amorphous WO3 with an OH density of 4.1 nm⁻², as a model of native W oxide, reaction [C2H5O]* + MoCl5 → Cl* + [C2H5O]MoCl4 at a full inhibitor layer of ethanol (bound by EtOH + OH* → C2H5O* + H2O; 3.4 per nm²), less one molecule per cell,, 1.46 nm² periodic slab model / rev-vdW-DF2//r2SCAN+rVV10 (remark: not checked against measurements; one patch of a glass that a learned potential made) / final-state energy with products adsorbed, relative to reactants at infinite separation -0.58 eV / E(separated products) − E(separated reactants) 0.08 eV
clean (100) surface of TiN, reaction Cu(dmap)2 → C10H23CuN2O2* + H* (by C-H scission, with the H going to the surface's N; Cu(dmap)2 = bis(1-dimethylamino-2-propoxo)copper), 1.78 nm² periodic slab model / optB88-vdW//r2SCAN+rVV10 (remark: r2SCAN+rVV10 missed its lab check on barriers; the adsorbed molecule has a nearly broken bond) / activation energy from the adsorbed state 1.47 eV
bare W(110), (tert-butyl)(dimethylamino)dimethylsilane adsorbed, 1.13 nm² cell, gas at 10 Pa / transition-state theory on rev-vdW-DF2//r2SCAN+rVV10 (remark: this method missed its lab check on desorption) / lg θ_eq for molecular adsorption at 250 °C, with no reactions considered -7.0
Ru(0001) (clean surface), reaction [C12H28NSi]* + Ru(EtCp)2 → EtCp* + [C12H28NSi]Ru(EtCp)* (Ru(EtCp)2 = bis(ethylcyclopentadienyl)ruthenium) at a full inhibitor layer of (dimethylamino)dimethyl(octyl)silane (bound by SiMe2(nOct)(NMe2) → SiC12H28N* + ½ H2; 1.9 per nm²), less one molecule per cell,, 1.57 nm² periodic slab model / rev-vdW-DF2//r2SCAN+rVV10 (remark: not checked against measurements; a structure isn't fully relaxed; from a constrained structure, not a true saddle; the reference layer relaxed to a lower form) / saddle-point energy relative to the isolated reactants 3.26 eV / activation energy from the adsorbed state 4.31 eV
non-crystalline SiO2 with 4.1 surface OH groups per square nanometer, reaction O-H* + Mn(iPr-amd)2 → O-Mn(iPr-amd)* + HiPr-amd (Mn(iPr-amd)2 = bis(N,N'-diisopropylacetamidinato)manganese) at a full inhibitor layer of (dimethylamino)trimethylsilane (bound by SiMe3(NMe2) + H* → SiC3H9* + C2H7N; 2.8 per nm²), cell footprint 1.45 nm², gas pressure set to 10 Pa / transition-state theory on r2SCAN+rVV10 (remark: not checked against measurements; a higher saddle may lie on the way; one patch of a glass that a learned potential made; the slab has a lower form; with estimated vibrations) / base-10 logarithm of the per-site net rate in s⁻¹ at 150 °C, assuming no competing reactions -33.1 / base-10 logarithm of the per-site net rate in s⁻¹ at 250 °C, assuming no competing reactions -28.1 / base-10 logarithm of the per-site net rate in s⁻¹ at 350 °C, assuming no competing reactions -24.6
Rh(111) (clean surface), reaction Hf(NMe2)4 → C8H23HfN4* + H* (by C-H scission; Hf(NMe2)4 = tetrakis(dimethylamido)hafnium), 0.99 nm² periodic slab model / rev-vdW-DF2//r2SCAN+rVV10 (remark: not checked against measurements; its electronic state is in doubt; r2SCAN+rVV10's magnetism here may be an artefact) / final-state energy with products adsorbed, relative to reactants at infinite separation -3.60 eV
amorphous MoO3 with 4.1 OH per nm² (a model of molybdenum's native oxide), reaction O-H* + MoCl5 → O-MoCl4* + HCl at a full inhibitor layer of bis(dimethylamino)dimethylsilane (bound by SiMe2(NMe2)2 + H* → SiC4H12N* + C2H7N; 2.0 per nm²), less one molecule per cell,, 1.46 nm² cell, gas at 10 Pa / transition-state theory on r2SCAN+rVV10 (remark: not checked against measurements; from a constrained structure, not a true saddle; one patch of a glass that a learned potential made; the reference layer relaxed to a lower form; the top may be a constrained point on the way into the layer; with estimated vibrations) / Arrhenius activation energy of the surface reaction starting from the adsorbed state at 400 °C 0.51 eV / log10 of the pre-exponential factor for the reaction from the adsorbed state in s⁻¹ at 400 °C 13.2 / log10 of the rate constant from the adsorbed state in s⁻¹ at 400 °C 9.4 / log10 of the rate constant of the reverse reaction in s⁻¹ at 400 °C 11.7 / log10 γ (γ = reaction probability per collision) at 400 °C 0.0
amorphous HfO2 (6.7 OH per nm²) after chemisorption of (ethylcyclopentadienyl)(pyrrolyl)ruthenium as O-Ru(EtCp)* at O-H* sites with release of pyrrole, H2 adsorbed, 1.19 nm² periodic slab model / HSE06-D3(BJ)//r2SCAN+rVV10 (remark: not checked against measurements; one patch of a glass that a learned potential made) / molecular ΔE_ads (negative for binding) -0.15 eV
non-crystalline Si3N4 with areal densities of 4.3 F and 4.3 NH per square nanometre, reaction N-H* + Hf(MeCp)2Me(OMe) → N-Hf(MeCp)2Me* + MeOH (Hf(MeCp)2Me(OMe) = methoxo(methyl)bis(methylcyclopentadienyl)hafnium), 1.16 nm² periodic slab model / HSE06-D3(BJ)//r2SCAN+rVV10 (remark: r2SCAN+rVV10 missed its lab check on barriers; its edge-sharing tetrahedra may be unusually reactive; one patch of a glass that a learned potential made; the slab has a lower form) / activation energy from the adsorbed state 1.19 eV / saddle-point energy relative to the isolated reactants 0.01 eV
non-crystalline Al2O3 with 7.2 surface OH groups per square nanometer, reaction Ru(acac)3 → Ru(acac)2* + acac* (Ru(acac)3 = tris(acetylacetonato)ruthenium), 2.22 nm² periodic slab model / HSE06-D3(BJ)//r2SCAN+rVV10 (remark: r2SCAN+rVV10 missed its lab check on barriers; one patch of a glass that a learned potential made; the slab has a lower form) / saddle-point energy relative to the isolated reactants 0.37 eV / maximum barrier from a local minimum on the reaction path 2.05 eV
bare Mo(110), reaction C5H9O* → C4H9* + CO* at a full inhibitor layer of pivalic acid (bound by tBuCOOH → C5H9O* + O* + ½ H2; 2.6 per nm²), 1.54 nm² cell / transition-state theory on r2SCAN+rVV10 (remark: this method missed its lab check on layers' densities and losses; faster ways of decomposing weren't searched; the product can fall back, so it assumes a further step that takes 1 s; the products may lie far above their lowest places; with estimated vibrations) / base-10 logarithm of the per-site net rate in s⁻¹ at 150 °C, assuming no competing reactions -18.4 / base-10 logarithm of the per-site net rate in s⁻¹ at 250 °C, assuming no competing reactions -14.9 / base-10 logarithm of the per-site net rate in s⁻¹ at 350 °C, assuming no competing reactions -12.5 / base-10 logarithm of the per-site net rate in s⁻¹ at 450 °C, assuming no competing reactions -10.8
hydroxylated monoclinic ZrO2(-111), with 4.5 bridging OH per nm², carrying the product of Mo(PhEt)2 → Mo(PhEt)* + PhEt, H2 adsorbed, 1.33 nm² cell / r2SCAN+rVV10 (remark: not checked against measurements; the precursor's own reaction is doubtful) / molecular ΔE_ads (negative for binding) -0.22 eV
H/Co(0001) (θ = 1 ML, fcc hollows), reaction MoO2Cl2 → MoOCl2* + O*, 0.84 nm² periodic slab model / RPBE//r2SCAN+rVV10 (remark: r2SCAN+rVV10 missed its lab check on barriers; from a constrained structure, not a true saddle) / activation energy from the adsorbed state 3.27 eV / saddle-point energy relative to the isolated reactants 3.53 eV
amorphous TiO2 with 4.1 OH/nm² after ruthenocene reacts as O-H* + RuCp2 → O-Ru(C5H5)* + CpH, reaction Ru(C5H5)* + H2 → RuH(C5H5)* + H* (with that H on an atom that held the fragment), 1.46 nm² periodic slab model / optB88-vdW//r2SCAN+rVV10 (remark: not checked against measurements; a lower path may exist; one patch of a glass that a learned potential made) / saddle-point energy relative to the isolated reactants 0.76 eV
Cu2O(100) with 5.6 bridging OH per nm² (a model of copper's native oxide), carrying the product of O-H* + Ru(dmpd)2 → O-Ru(dmpd)* + Hdmpd, reaction Ru(dmpd)* + H2 → RuH(dmpd)* + H* (with that H on an atom that held the fragment), 1.43 nm² periodic slab model / optB88-vdW//r2SCAN+rVV10 (remark: not checked against measurements; a higher saddle may lie on the way; an unconfirmed saddle; the precursor's own reaction is doubtful; the reference surface relaxed to a lower form) / saddle-point energy relative to the isolated reactants 0.79 eV
bare Cu(111), inhibitor layer of isopropanol (bound by iPrOH → C3H7O* + ½ H2), 1.48 nm² cell / optB88-vdW//r2SCAN+rVV10 (remark: r2SCAN+rVV10 missed its lab check on layers' densities and losses) / differential adsorption reaction energy per molecule, 0 → 0.7 molecules/nm² (negative = exothermic) -0.53 eV